Simulation summary

| Crystal | Space group | Theory | Calculated band gap [eV] | expt. |
|---|---|---|---|---|
| Tl4Ti3S14 | C2/c, monoclinic | an optimally tuned hybrid with r2SCAN's spin-orbit coupling | 2.13 | - |
| VO2(M1) | P21/c, monoclinic | HSE06 | 1.23 | band gap 0.7 eV (300 K) |
| AlGe14Si | R3m, rhombohedral | r2SCAN | 0.00 | - |
| AcAgO2 | R-3m | HSE06 | 3.95 | - |
| cubic LaCuO3 | - | HSE06 | 1.56 | - |
| Ba8Hf3Ta4O24 | Cmmm, orthorhombic | HSE06 | 4.29 | - |
| Ba3ZnO4 | Cmm2, orthorhombic | r2SCAN | 1.40 | - |
| CdBeSe2 | P41212, tetragonal | HSE06 | 2.88 | - |